DFT results

formula & space group & system & functional & result \\
\hline
Pd12P2H5 & Pmm2 & - & DFT-r2SCAN & ρ 9.79 g/cm³; signed distance to the hull of all other phases (positive above) 44 meV atom⁻¹; cohesive energy E$_{c}$ 3.79 eV atom⁻¹; Fermi-level density of states 0.36 per eV per atom \\
monoclinic ZrTi$_{3}$N$_{3}$ & C2/m, monoclinic & - & DFT-r2SCAN & calculated band gap 0.00 eV \\
Zr2InC & R-3m & spin-orbit: if heavy & DFT-r2SCAN & electrical resistivity of a square nanowire 8 nm wide at 300 K (r2SCAN, with any SOC correction) 22.8 μΩ·cm \\
orthorhombic ScNi$_{2}$Cu$_{2}$Zn & Cmmm, orthorhombic & - & DFT-PBEsol & formation energy per atom -0.28 eV atom⁻¹ \\